Calculated properties

1. FeAu3 [Pmmn]: PBEsol (remark: without LO-TO splitting) highest phonon wavenumber at q = 0 (without LO–TO splitting) 179 cm⁻¹
2. ordered Ba0.5Sr0.5AgSb [P-3m1]: PET-OMAD-S (machine-learned potential) (remark: without LO-TO splitting) highest phonon wavenumber at q = 0 (without LO–TO splitting) 155 cm⁻¹
3. CaLaPdCu [Amm2]: HSE06 (remark: without LO-TO splitting) highest phonon wavenumber at q = 0 (without LO–TO splitting) 172 cm⁻¹
4. Pt2AgAu5 [I4/mmm], -2% uniaxial deformation along [110]: EAM (force field) (remark: without LO-TO splitting) highest phonon wavenumber at q = 0 (without LO–TO splitting) 168 cm⁻¹
5. ordered Cd0.4Hg0.6S0.2Te0.8 [R3m]: r2SCAN (remark: without LO-TO splitting) highest phonon wavenumber at q = 0 (without LO–TO splitting) 261 cm⁻¹
6. ZrSSe [C2/m]: rVV10 (remark: without LO-TO splitting) highest phonon wavenumber at q = 0 (without LO–TO splitting) 298 cm⁻¹
7. TaPtNi2 [I4/mmm]: PBEsol (remark: without LO-TO splitting) highest phonon wavenumber at q = 0 (without LO–TO splitting) 231 cm⁻¹
8. D022 vanadium trialuminide, +1% biaxial strain parallel to (110), zero out-of-plane strain: MACE-MPA-0 (machine-learned potential) (remark: without LO-TO splitting) highest phonon wavenumber at q = 0 (without LO–TO splitting) 329 cm⁻¹